Calculated properties

| compound | symmetry | system | theory | remark | result |
|---|---|---|---|---|---|
| PbMgSSe(11-20) | P-6m2, No. 187 | 7.9 Å film | DFT-PBEsol | - | conduction band minimum below the vacuum level 3.62 eV |
| Ta3WMo8 | P1 | neutral Ta vacancy (site 2 of 3), 24-atom cell, from the pure elements | r2SCAN+SOC | doubtful: it includes the strain energy of another functional's geometry | E_form 4.37 eV |
| LaNiGe2 | Cmcm | - | DFT-HSE06 | doubtful: it includes the strain energy of another functional's geometry | ΔHf -0.85 eV atom⁻¹ |
| Hf3BSe3(010) | P21/m, No. 11 | 7.1 Å film | DFT-PBEsol | - | near-Fermi-level density of states (DOS, window half-width ≈ 0.2 eV) 0.253 states/eV per atom |
| CrMo2W(110) | P4mm, No. 99 | 6.5 Å film | DFT-PBEsol | - | near-Fermi-level density of states (DOS, window half-width ≈ 0.2 eV) 0.867 states/eV per atom |
| SnCuPd(001) | I4/mmm, No. 139 | 13.5 Å film | DFT-HSE06 | doubtful: it includes the strain energy of another functional's geometry | surface energy per unit area 0.82 J m-2 |
| InMgBa4(110) | P4/mmm, No. 123 | 9.0 Å film | r2SCAN+SOC | doubtful: it includes the strain energy of another functional's geometry | surface energy per unit area 0.40 J m-2 |
| Ni2Nb(110) | Cmcm, No. 63 | 7.7 Å film | optB86b-vdW | - | WF 3.91 eV |
| NbAu2 | P6/mmm | Al substituting for Nb, 1 in 9 | N12 | - | near-Fermi-level density of states (DOS, window half-width ≈ 0.4 eV) 0.471 states/eV per atom |
| SnGe5Se3Te2S | Cm | - | DFT-HSE06 | doubtful: it includes the strain energy of another functional's geometry | ΔE_mix vs. Cm SnGe5Se3Te3 and Cm SnGe5Se3S3 -2.151 meV/atom |
| SnZrO4 | I41md, No. 109 | - | DFT-HSE06 | - | volume per atom 12.5 Å3/atom |
| BiLaLi2Se4 | P2/m, No. 10 | antimony-on-selenium substitution (next to 2 Bi, 1 La and 3 Li), 1 in 16 | DFT-HSE06 | - | energy of substitution 2.29 eV |
| two-layer pseudowollastonite (CaSiO3) | - | scandium-on-calcium substitution (site 1 of 2), 1 in 6 | r2SCAN+D3(BJ) | - | calculated widest band gap in the vicinity of the Fermi level 5.179 eV; calculated E_LUMO − E_HOMO 0.121 eV |
| CoRhMoTa | Fmmm, No. 69 | - | DFT-HSE06 | - | polycrystalline transverse sound velocity 2.694 km/s; Debye temperature from elastic constants 373.6 K |
| Cr2Mg2O7 | C2/m, No. 12 | - | DFT-PBEsol | - | bulk elastic modulus 122 GPa |
| Pb3S2Se | C2/c | (010) surface, 6.3 Å film | DFT (LDA) | doubtful: it includes the strain energy of another functional's geometry | surface energy per unit area 0.78 J m-2 |